Computed values

Task: estimate the r2SCAN+rVV10//rev-vdW-DF2 result for AlH(N(CH₃)₂)2/RhAl(110) (Al/Rh-terminated) (remark: the same calculation in rev-vdW-DF2 missed its lab check on binding energies).
Answer: harmonic free energy of adsorption at 10 Pa (200 °C) -2.15 eV, harmonic free energy of adsorption at 10 Pa (300 °C) -1.84 eV and harmonic free energy of adsorption at 10 Pa (400 °C) -1.54 eV

Q: What does r2SCAN give for Ge (Fd-3m) (in shear on (110) along [1-10], other stresses relaxed)?
A: The shortest Ge-Ge distance (among the unstrained crystal's neighbours, at the highest stress) is 2.48 Å and the longest Ge-Ge distance (among the unstrained crystal's neighbours, at the highest stress) is 2.50 Å.

Q: What does HSE06 give for a Zr-for-Al substitution (Zr_Al) in wurtzite aluminium nitride (P6₃mc) (net spin 0 μB at charge +1 and 1 μB at charge 0) (remark: the carrier changes its orbital on the way; from an extrapolated curve; such barriers missed their lab check, and real ones can be far lower)?
A: The classical capture barrier from the configuration-coordinate curves (electron capture at charge +1) is 0.02 eV.

Q: What does ωB97M-V/SMD//B3LYP-D4 with no outer waters give for the ligand exchange reaction [RuO(H₂O)₅]²⁺ + H₂O₂ → [Ru(HO₂)(OH)(H₂O)₄]²⁺ + H₂O in water (ligand, in any protonation state: peroxide) (remark: not checked against measurements, and ωB97M-V/SMD's mean absolute error on binding constants is 8.1 log units)?
A: The log10 of the equilibrium constant at 25 °C is 1.5 and the standard Gibbs energy of reaction at 25 °C is -8.5 kJ/mol.

Task: estimate the RPBE result for Ir (iridium) (Fm3̄m) (in uniaxial strain normal to (100), lateral lattice held) (remark: past the first instability in r2SCAN).
Answer: true tensile stress (at 30% tensile strain) 49.3 GPa

Q: What does r2SCAN+rVV10 give for SiH₃(NiPr₂) on the bare (111) surface of bixbyite Y₂O₃ (coverage 0.52 per nm², intact)?
A: The net Bader charge on the adsorbate is 0.00 e and the vacuum level shift on adsorption is 0.01 eV.

Task: estimate the transition-state theory on optB88-vdW//r2SCAN+rVV10 result for bis(ethylcyclopentadienyl)ruthenium adsorbed on a full inhibitor layer of 1,3-dimethylimidazol-2-ylidene (bound by IMe → C5H7N2* + ½ H2; 3.4 per nm²) on bare Cu(111) slab (1.48 nm² cell) (remark: not checked against measurements; with estimated vibrations).
Answer: Arrhenius activation energy of molecular desorption (250 °C) 0.75 eV, log10 of the rate constant of molecular desorption in s⁻¹ (150 °C) 9.3, log10 of the rate constant of molecular desorption in s⁻¹ (250 °C) 11.0 and log10 of the rate constant of molecular desorption in s⁻¹ (350 °C) 12.2

Task: estimate the HSE06 ΔSCF on r2SCAN+rVV10 geometries result for a P atom (bonded to 5 F, and to O of the surface) of intact adsorbed PF5 on hydroxylated α-Al₂O₃ (0001) facet with bridge-bonded OH at a surface concentration of 15.3/nm² (coverage 0.73 per nm²) (remark: its lab check passed, but had no case like this; at best metastable, as a reacted form is lower; a bond of the surface opens).
Answer: core-level P 2p3/2 binding energy (from the vacuum level of the adsorbate-free surface, calibrated to one measured line) 140.88 eV

Task: estimate the PBEsol result for a rutile cell of 8 TiO₂ formula units in which tin replaces 5 of the titanium atoms (one quasi-random cell, stress-free, space group Imm2) (remark: not checked against measurements).
Answer: lowest zone-center optical phonon (24-atom cell, no LO-TO splitting) 90 cm-1 and highest zone-center optical phonon (24-atom cell, no LO-TO splitting) 757 cm-1

Q: What does r2SCAN+rVV10 give for the band of the antisymmetric Ge-H stretch of GeH3 bonded to Ge (2 modes per cell) at the reacting site before the step GeH3* → GeH* + H2(g) (at the two atoms of one dimer (Ge-GeH3 and Ge-H)) on Si(001)-(2×1):H surface (termination intact outside the sites involved) (2.4 nm² cell)?
A: The mean length of the stretching bonds is 1.529 Å and the Cartesian force constant between the bond's two atoms (along the bond) is 15.8 eV/Å².

Q: What does LAK on r2SCAN geometries give for an O atom (bonded to 1 In and 3 Zn at 1.95 to 2.08 Å) in InGaZnO₄ in the amorphous state (defect-free, quenched sample 5) (remark: such values missed their lab check; a learned potential made the glass; the sign means little, as η is near 1)?
A: The quadrupole coupling C_Q of ¹⁷O is 2.13 MHz.

Q: What does HSE06-D3(BJ)//r2SCAN+rVV10 with a ωB97M-V cluster correction give for the etch step (*O)3Si(OH) + H2O(g) → (*O)2Si(OH)2 + *OH (H2O breaking the Si-O back bond, with a neighbouring group of the surface as the proton's relay) on single-silanol-terminated (101) surface of α-cristobalite SiO₂ with a hydroxyl density of 4.9 nm⁻² (1.63 nm² cell) (remark: r2SCAN+rVV10 missed its lab check on barriers; a higher saddle may lie on the way; a lower path may exist)?
A: The activation barrier (from the adsorbed state) is 2.54 eV, the transition-state energy (relative to the separated reactants) is 1.84 eV and the reverse barrier is 1.24 eV.

Task: estimate the r2SCAN+rVV10//rev-vdW-DF2 result for the elementary step CHCH(O)CHC* + O* → CCHCH(C)O* + OH* on Ru(0001) (remark: not checked against measurements).
Answer: reaction energy (each species adsorbed separately) 0.45 eV

Task: estimate the B3LYP-D4/C-PCM result for Si–N bond cleavage in the silicon nitride cluster model Si(OH)₃-N(SiH₃)₂ by HF with H₃PO₄ in aqueous solution (3 further explicit waters, etchant at 1 mol/L, its parts already together, associative path) (remark: this method missed its lab check; ωB97M-V's Si-N barriers are far below those from measured etch rates).
Answer: Gibbs energy rise at 25 °C (between the two points that set ωB97M-V's barrier) 60.6 kJ/mol

Task: estimate the r2SCAN result for Ni-site Al at the (101) twin boundary in NiSi (MnP structure type) (substituting on the most compressed Ni site, one solute atom per 1.01 nm²) (remark: not checked against measurements).
Answer: segregation energy from a substitutional site in bulk NiSi (negative if bound) -0.13 eV

Q: What does scalar-relativistic CCSD(T) give for an isolated neutral Sr–Ru atom pair (lowest electronic state found, relative to the separate atoms) (remark: not checked against measurements)?
A: The interaction energy (1 Å apart) is 187.8 eV, the interaction energy (1.1 Å apart) is 115.2 eV, the interaction energy (1.2 Å apart) is 71.14 eV, the interaction energy (1.3 Å apart) is 43.74 eV, the interaction energy (1.4 Å apart) is 26.42 eV and the interaction energy (1.5 Å apart) is 15.45 eV.

Q: What does LAK ΔSCF on r2SCAN geometries give for a Zn atom (neighbours O at 1.95, 1.96, 2.00 and 2.08 Å; nearest metal Zn at 2.97 Å; 2.32 Å from the defect) at interstitial H (charge +1; as a hydroxyl; nearest metals Zn at 2.3 Å, Zn at 2.3 Å, In at 2.6 Å, In at 2.9 Å and In at 3.0 Å) in amorphous indium gallium zinc oxide with an atomic ratio of In:Ga:Zn = 3:1:2 (remark: not checked against measurements; a learned potential made the glass; without the cell's charged background, about 0.2 eV higher per unit of positive charge)?
A: The core-level Zn 2p binding-energy shift (relative to its element's mean in the defect-free film) is 0.43 eV.

Task: estimate the r2SCAN+rVV10//rev-vdW-DF2 result for the reaction Mo(PhEt)2* → Mo(PhEt)* + PhEt* on Mo(110) precovered with 9.1 H per nm² (1.75 nm² cell, PhEt: ethylbenzene) (remark: the same calculation in rev-vdW-DF2 missed its lab check on clean surfaces' barriers; the path may rise further; any barrier to entering the layer is left out; only an estimate, as no saddle converged).
Answer: energy of the transition state relative to the gas-phase reactant -1.11 eV

Task: estimate the LDA on r2SCAN geometries result for slip on (110) with slip vector [001] in NiAl (nickel monoaluminide) (Pm3̄m) (remark: not checked against measurements).
Answer: unstable stacking fault energy (relaxed only along the normal) 1338 mJ/m²

Q: What does ωB97M-V//PBE0-D3(BJ) give for the gas-phase reaction SnI4 → SnI3 + I?
A: The bond dissociation enthalpy at 298 K is 210.1 kJ/mol, the Gibbs energy of reaction at 298 K and 1 bar is 164 kJ/mol, the Gibbs energy of reaction at 500 K and 1 bar is 132 kJ/mol and the Gibbs energy of reaction at 700 K and 1 bar is 99 kJ/mol.

Q: What does harmonic transition-state theory on rev-vdW-DF2 give for the reaction Al(EtCp)I2* → AlI2* + (EtCp)* on Al/Co-terminated CoAl(110) (remark: this method missed its lab check on barriers; a bond is so stretched that an adsorbate may be little more than its pieces; the program warned about an electronic state; the barrier may be far too high, as the path may not begin at the reactant's lowest pose)?
A: The log10 of the forward rate constant in s⁻¹ (200 °C) is -0.4, the log10 of the forward rate constant in s⁻¹ (300 °C) is 2.1, the log10 of the forward rate constant in s⁻¹ (400 °C) is 3.9 and the log10 of the backward rate constant in s⁻¹ (300 °C, per site at unit coverages) is 2.5.

Task: estimate the rev-vdW-DF2 result for the reaction SiH3* → SiH2* + H* on Si-terminated MnP-type RhSi(011) (axes b < a < c) (remark: not checked against measurements).
Answer: reaction energy (each species adsorbed separately) -0.09 eV

Task: estimate the PBEsol on r2SCAN geometries result for Au in an interstitial position (Auᵢ) in Ti₅Si₃ (pentatitanium trisilicide) (P6₃/mcm) (remark: not checked against measurements; it pushes an atom of Si off its site).
Answer: solution energy (against bulk Au) 1.14 eV

Q: What does TASK give for oxygen interstitial close to the amorphous Al₂O₃/amorphous InGa₃Zn₂O₈ interface (0.9 Å into the amorphous InGa3Zn2O8 from interface 2, bonded to 1 Al + 1 In + 1 O at charge +2, bonded to 1 Ga + 1 In + 1 Zn at charge -2) (remark: one site in one model; the glass itself may hold the carrier; includes a wider rearrangement of the stack; the defect moves or rebonds away from this site; not converged with the cell's size; its depth differs with its charge; the same calculation in HSE06 missed its lab check)?
A: The transition level above valence band of amorphous InGa3Zn2O8 (0/-2) is 0.45 eV.

Q: What does HSE06 on r2SCAN+rVV10 geometries give for zinc blende ZnO with Ca on 33.3% of the cation sites (stress-free, one quasi-random Zn32Ca16O48 cell) (remark: not checked against measurements)?
A: The energy relative to the wurtzite phase is 45.8 meV per formula unit.

Q: What does ωB97M-V without VV10//ωB97X-D3(BJ) give for gaseous Ge(SMe)4 (name: tetrakis(methanethiolato)germane)?
A: The dipole moment is 0.00 D.

Task: estimate the RPBE//r2SCAN+rVV10 result for the reaction Cu(acac)* + Hacac(g) → Cu(acac)2* + H* (on O) at a top Cu atom (originally bonded to 3 O) on CuO(111) at zero adsorbate coverage (1.39 nm² cell) (remark: not checked against measurements; a state may be metastable; crowded by its periodic images; its electronic state is in doubt; r2SCAN+rVV10 distorts this crystal's cell).
Answer: reaction energy of the ligand's uptake 0.60 eV

Q: What does r2SCAN+rVV10 on rescaled r2SCAN geometries give for C bound to the Ir vacancy in IrSi (iridium monosilicide) (Pnma) (C next to 3 Si and 1 Ir, including the vacancy's formation, C taken from diamond, removed Ir referred to the pure element) (remark: not checked against measurements)?
A: The solution energy (without zero-point energy) is 3.93 eV.

Q: What does r2SCAN+rVV10 give for Ca/Ti co-doped rocksalt AlN with 4.17% Ca and 4.17% Ti on the cation sites (stress-free, one quasi-random Al44Ca2Ti2N48 cell) (remark: this method missed its lab check)?
A: The energy relative to the wurtzite phase is 287.4 meV per formula unit.

Q: What does HSE06 (relaxed in HSE06) give for amorphous indium zinc oxide (In:Zn = 2:1 in atomic ratio) with interstitial hydrogen (Fermi level at the conduction band minimum, against ½H2) (remark: a learned potential made the glass; not checked against measurements; some of its traps are shallow in r2SCAN, and may ionise in a larger cell)?
A: The standard deviation over sites of the formation energy (charge -1) is 0.56 eV and the standard deviation over sites of the formation energy (charge -1, counting only the hydride at -1) is 0.39 eV.

Task: estimate the transition-state theory on r2SCAN+rVV10 result for Mo(CO)6 adsorbed on a full inhibitor layer of trimethoxy(propyl)silane (bound by Si(nPr)(OMe)3 → SiC5H13O2* + CH2O* + ½ H2; 2.0 per nm²) on bare W(110) (1.48 nm² cell) (remark: not checked against measurements; with estimated vibrations).
Answer: Arrhenius activation energy of molecular desorption (250 °C) 0.52 eV, log10 of the prefactor of molecular desorption in s⁻¹ (250 °C) 16.4, log10 of the rate constant of molecular desorption in s⁻¹ (150 °C) 10.2, log10 of the rate constant of molecular desorption in s⁻¹ (250 °C) 11.4 and log10 of the rate constant of molecular desorption in s⁻¹ (350 °C) 12.2

Q: What does transition-state theory on HSE06-D3(BJ)//r2SCAN+rVV10 give for the reaction SiH2Cl2 → SiH2Cl* + Cl* (opening one of the surface's Si-Ge bonds) on Si0.5Ge0.5(100)-(2×1), with one Cl on each dimer atom (1.22 nm² cell, gas at 10 Pa) (remark: r2SCAN+rVV10 missed its lab check on sticking probabilities; a lower path may exist; one random arrangement of the alloy; with estimated vibrations)?
A: The log10 of the rate constant of the reaction from the adsorbed state in s⁻¹ (250 °C) is -10.9.